Calculated properties

Formula, System, Method, Largest O-Ti-O angle [degrees]
gaseous Ti(NHtBu)(OMe)3⁻, "doublet, anion of: (tert-butylamido)trimethoxotitanium", ωB97X-D3(BJ), 117